Simulation summary

1. bare W(110) slab, surface W atom (bonded to 10 W, and to I of the adsorbate; level with the adsorbate-free surface's top heavy atom; one of 4 alike) beside reacted SiH2I2 (split into SiH2 (on W) and 2 × I (on W)), at a coverage of 0.88/nm²: r2SCAN ΔSCF on r2SCAN+rVV10 geometries (remark: its lab check passed, but had no case like this; other products may be lower) W 4f7/2 binding energy (referenced to the Fermi level, calibrated to one measured line) 31.19 eV, W 4f7/2 core-level shift with respect to the substrate line -0.20 eV, initial-state term of ΔE_B(W 4f7/2) relative to the substrate line -0.04 eV, relaxation contribution to the W 4f7/2 chemical shift with respect to the substrate peak -0.16 eV